formula, space group, system, method, result, measured
MgMoN2, "P6_3/mmc, No. 194", "vanadium dopant on a Mo site, 1 of 8 replaced", r²SCAN, length of lattice vector a 2.907 Å; lattice constant c 10.47 Å; average distance from the dopant site to its 6 nearest neighbors 2.080 Å; volume change per atom -0.712 %, -
Na2Cu2CrTe4, "C2/m, No. 12", -, r²SCAN, length of lattice vector a 15.32 Å; b 4.016 Å; lattice constant c 7.828 Å; crystal density 5.517 g/cm^3; average nearest-neighbor distance ⟨dNN⟩ 2.767 Å; cell angle beta (conventional cell) 113.2 °, -
Mg2LaSnGe, "I4mm, No. 107", -, GGA-PBEsol, length of lattice vector a 4.412 Å; lattice constant c 12.30 Å; crystal density 5.254 g/cm^3; average nearest-neighbor distance ⟨dNN⟩ 2.846 Å; minimum interatomic distance 2.686 Å, -
NbCo3Al2, "P4/mmm, No. 123", "Ge dopant on an Al site, 1 of 8 replaced", r²SCAN, length of lattice vector a 2.775 Å; lattice constant c 9.443 Å; average distance from the dopant site to its 8 nearest neighbors 2.415 Å; volume change per atom -0.028 %, -
L10 NiFe, P4/mmm, -, GGA-PBEsol, length of lattice vector a 2.474 Å; lattice constant c 3.524 Å, "a = 2.533, c = 3.582 Å (tetrataenite, tetraauricupride type, primitive tetragonal cell, Z=1)"
MoRuAl, I4mm, "Hg substituting for Al, 1 in 9", r²SCAN, length of lattice vector a 2.970 Å; lattice constant c 9.839 Å; average distance from the dopant site to its 14 nearest neighbors 2.879 Å; volume change per atom 2.020 %, -
Na3InP2O8, "C2/m, No. 12", -, r²SCAN, length of lattice vector a 8.635 Å; b 5.465 Å; lattice constant c 7.023 Å, -
MgCd7Te8, I-42m, "V substituting for Cd (site 3 of 3), 1 in 14", r²SCAN, length of lattice vector a 6.558 Å; lattice constant c 25.94 Å; average distance from the dopant site to its 4 nearest neighbors 2.762 Å; volume change per atom -0.608 %, -
Ta2Mn3Ge, "R-3m, No. 166", "Mo dopant on a Ta site, 1 of 8 replaced", r²SCAN, length of lattice vector a 4.887 Å; lattice constant c 11.99 Å; average distance from the dopant site to its 16 nearest neighbors 2.889 Å; volume change per atom -0.966 %, -
TiAl5, Cmmm, -, r²SCAN, length of lattice vector a 3.937 Å; b 12.43 Å; lattice constant c 3.867 Å; crystal density 3.207 g/cm^3; average nearest-neighbor distance ⟨dNN⟩ 2.760 Å; minimum interatomic distance 2.760 Å, -
TiGeO4, Pmmm, "N substituting for O (next to 1 Ge and 2 Ti), 1 in 24", HSE06, length of lattice vector a 2.906 Å; b 6.366 Å; lattice constant c 6.394 Å; average distance from the dopant site to its 3 nearest neighbors 1.977 Å; volume change per atom 0.434 %, -
Cs2ZrSe3, "Cmcm, No. 63", "Hf dopant on a Zr site, 1 of 4 replaced", HSE06, length of lattice vector a 13.37 Å; b 9.563 Å; lattice constant c 7.170 Å; average distance from the dopant site to its 5 nearest neighbors 2.609 Å; volume change per atom -0.139 %, -